DFT results

* double perovskite La<sub>2</sub>MgGeO<sub>6</sub>: DFT (r2SCAN) electrons per atom (filled shells, La 5d) 1.1, band centre from the valence band top (filled shells, La 5d) -2.28 eV, electrons per atom (filled shells, La 4f) 0.2, band centre from the valence band top (filled shells, La 4f) -1.45 eV, electrons per atom (filled shells, Ge 4s) 0.6, band centre from the valence band top (filled shells, Ge 4s) -7.02 eV
* PbFePtO<sub>6</sub> [No. 147]: DFT (r2SCAN) volume 12.1 Å³/atom
* Cs<sub>2</sub>Li<sub>2</sub>HfS<sub>4</sub> [No. 12]: DFT (r2SCAN) nearest neighbours (Li–S) 2.35 Å, nearest neighbours (Hf–S) 2.55 Å, nearest neighbours (Cs–S) 3.52 Å
* NbMnRuGe [F-43m], 99Ru Mössbauer spectrum: DFT (r2SCAN) isomer shift against Ru metal (Ru) -0.35 mm/s, quadrupole coupling (Ru) 0.00 mm/s
* TlFeCl<sub>4</sub> [No. 11]: r2SCAN+U+rVV10 nearest neighbours (Fe–Cl) 2.21 Å, nearest neighbours (Tl–Cl) 3.21 Å
* Tl2CrU2S6 [C2/m]: r2SCAN+rVV10 field gradient Vzz (Tl) -9.00 ×10²¹ V/m², field gradient's asymmetry (Tl) 0.08, field gradient Vzz (Cr) -2.29 ×10²¹ V/m², field gradient's asymmetry (Cr) 0.10, quadrupole coupling size (Cr) 8.29 MHz, highest NQR line (Cr) 4.15 MHz
* Rh<sub>2</sub>IrPt [No. 47]: DFT (r2SCAN) formation energy -0.03 eV/atom
* Ba<sub>2</sub>Ag<sub>2</sub>CuZnF<sub>14</sub> [No. 15]: r2SCAN+U calculated band gap 1.15 eV
* K3Eu(PO4)2 [P21/m]: r2SCAN shifted to the HSE06 gap refractive index at 589 nm (at 21° from a) 1.66, refractive index at 589 nm (along b) 1.67, refractive index at 589 nm (at 20° from c) 1.76
* Rb<sub>2</sub>MgPd<sub>2</sub>O<sub>6</sub> [No. 12]: DFT (r2SCAN) volume 14.4 Å³/atom
* Au8In2Ge [Immm]: DFT (r2SCAN) interband ε2 (0.5 eV) 136, interband ε2 (0.75 eV) 86, interband ε2 (1 eV) 58, interband ε2 (1.25 eV) 39, interband ε2 (1.5 eV) 25, interband ε2 (2 eV) 17
* NiZnSi [No. 62]: DFT (r2SCAN) interband ε2 (3 eV) 17, interband ε2 (5 eV) 11
* Na<sub>2</sub>Mn<sub>2</sub>(C<sub>2</sub>O<sub>4</sub>)<sub>3</sub>·2H<sub>2</sub>O [No. 14]: r2SCAN+U+rVV10 electrons per atom (filled shells, O 2p) 4.8, band centre from the valence band top (filled shells, O 2p) -4.60 eV
* CoPd<sub>4</sub>Pt [No. 12]: DFT (r2SCAN) plasma frequency 5.30 eV, rms Fermi velocity 4.31 ×10⁵ m/s, resistivity times mean free path 9.31 ×10⁻¹⁶ Ω m², lowest plasma frequency 4.83 eV, highest plasma frequency 5.57 eV, resistivity times mean free path along best axis 8.77 ×10⁻¹⁶ Ω m²
* Co<sub>3</sub>CdN [No. 221]: DFT (r2SCAN) magnetic moment 0.75 μB/atom
* Ca<sub>3</sub>AgSn<sub>3</sub>Bi<sub>2</sub> [No. 189]: r2SCAN+rVV10 colour CIELAB (L*) 75, colour CIELAB (a*) 1, colour CIELAB (b*) -8, colour CIELAB (C*) 8